Computed values

Crystal & Symmetry & Functional & Conduction-band effective mass [m₀] \\
\hline
double perovskite Sr2TmSbO6 & - & r2SCAN & 0.43 \\
Mn(HF2)F3 & C2/c & r2SCAN+U+rVV10 & 2.40 \\